We ran PET-MAD-S 1.6 (machine-learned potential) on KAlSbH (R3m) and found that its elastic tensor component C44 is 11.18 GPa, its ν_VRH is 0.247, its longitudinal sound velocity v_l (polycrystalline) is 4.072 km/s, its transverse sound velocity v_t of the polycrystalline aggregate is 2.360 km/s and its Debye characteristic temperature from elastic data is 262.9 K.